DFT results

With PET-OMAD-S (machine-learned potential), we obtain for a (110)-oriented chalcopyrite InCuSe2 surface (4.1 Å thick film) a surface energy of 0.34 J/m2.

With GGA-PBEsol, we obtain for a N_{Ge} center in Si4Ge3C (space group P-43m) (1 out of 12) a lattice constant a of 5.166 Å, a mean distance from the doped site to its 4 nearest neighbours of 1.972 Å and a change in volume per atom of -4.694 %.

With PET-OMAD-S (machine-learned potential), we obtain for a (110)-oriented SnKCsCl6 surface (space group F-43m) (3.7 Å thick film) a surface energy of 0.09 J/m2.

With EAM (force field), we obtain for CuCo2 (space group I4/mmm) a volume of 11.4 Å³/atom.

With PBE+D3(BJ), we obtain for ZrBaTe6 (space group Amm2) (remark: doubtful) a density of states within about 0.2 eV of the Fermi level of 0.365 states/eV per atom.

Calculations on LaYSi (space group I4/mmm) with GGA-PBE yield a density of states within about 0.4 eV of the Fermi level of 1.041 states/eV per atom.

Calculations on V substituting for Nb in TaNb2Co3 (space group P4/mmm) (1 in 8) with GGA-PBEsol yield a substitution energy of 0.03 eV.

Calculations on a Zn_{Li} center in LiCl (space group R-3m) ((111)-oriented, in-plane biaxial strain of +1%, 1 of 16 sites doped) with GGA-PBEsol yield a net spin moment of the cell of 1 μB and a largest spin moment on one atom of 0.423 μB.

Calculations on In2Ga2As3P (space group Fmm2) with GGA-PBEsol yield a volume of 24.6 Å³/atom.

Calculations on alpha-TiCl3 (space group R-3) with r²SCAN+D3(BJ) yield a density of states within about 0.4 eV of the Fermi level of 0.601 states/eV per atom, a spin polarisation near the Fermi level of 99.87 % and a largest spin moment on one atom of 0.866 μB.

Calculations on Ta substituting for Ti in ZrTiO4 (space group I-4m2) (under -1% of biaxial strain in the (001) plane, 1 in 5) with LDA (remark: doubtful) yield a net spin moment of the cell of 0.114 μB and a largest spin moment on one atom of 0.018 μB.

With PBE+D3(BJ), we obtain for NbScPS2 (space group R3m) a formation energy of -1.29 eV/atom.